Calculated properties

DFT (r2SCAN) predicts that CoNiSi2 [P21, #4] has an average distance from the Ni site to its 13 nearest neighbors of 2.529 Å.